## Ni3RhPt3 [R-3]
r2SCAN results
enthalpy of formation: -0.06 eV/atom

## Na5InBr6 [C2/m, monoclinic]
r2SCAN+rVV10 results
enthalpy of formation: -1.59 eV/atom

## Na3BiHg2O6 [C2/m]
r2SCAN results
enthalpy of formation: -1.12 eV/atom

## Fr3BiF8 [P63mc, hexagonal]
r2SCAN results
enthalpy of formation: -2.58 eV/atom